{"compound": "InZr2", "space_group": "C2/m", "system": "(001) face, 6.9 Å thick film", "method": "HSE", "calculated Eg [eV]": 0.00}